{"formula": "PdFeSi4 (11-20)", "sg": "R-3m", "case": "7.5 Å thick layer", "xc": "LDA", "remark": "doubtful: it includes the strain energy of another functional's geometry", "surface energy [J/m²]": 1.72}
{"formula": "AlSc2 (10-10)", "sg": "P63/mmc", "case": "12.6 Å thick layer", "xc": "PBEsol", "surface energy [J/m²]": 1.56}
{"formula": "monoclinic zirconium dioxide (010)", "sg": "P21/c", "case": "5.2 Å thick layer", "xc": "LDA", "remark": "doubtful: it includes the strain energy of another functional's geometry", "surface energy [J/m²]": 2.63, "measured": "ZrO2 (monoclinic, P21/c): mean surface energy = 1.9 J/m² (surface enthalpy, derived from experimental data)"}
{"formula": "beta-Sn3N4", "sg": "P63/m", "case": "(0001) surface, 3.4 Å film", "xc": "PBEsol", "surface energy [J/m²]": 0.90}
{"formula": "Cr2BaAs2 (101)", "sg": "I4/mmm", "case": "11.5 Å thick layer", "xc": "PBE", "remark": "not the ground state; doubtful: it includes the strain energy of another functional's geometry", "surface energy [J/m²]": 0.92}
{"formula": "CuAl2-type NiZr2 (101)", "case": "4.1 Å thick layer", "xc": "PBE", "surface energy [J/m²]": 1.70}
{"formula": "HgMgS2 (11-20)", "sg": "R3m", "case": "4.1 Å thick layer", "xc": "LDA", "surface energy [J/m²]": 0.40}
{"formula": "CrFeSb2", "sg": "P-3m1", "case": "(10-10) surface, 3.4 Å film", "xc": "PET-OMat-S (machine-learned potential)", "surface energy [J/m²]": 0.92}